orthorhombic (Pca2_1) ZrO2(001) ferroelectric capacitor with Ti-terminated TiC(111) electrodes at zero bias, 8 cation planes thick, rock-salt TiC strained to fit the film, abrupt single-domain model, polarization counted from cubic fluorite
functional: r2SCAN+rVV10
remark: not checked against measurements
minimum principal strain of the electrode matched to the film (tensile positive): -0.6 %
higher principal misfit strain in the electrode fitted to the film (+ tensile, − compressive): -0.4 %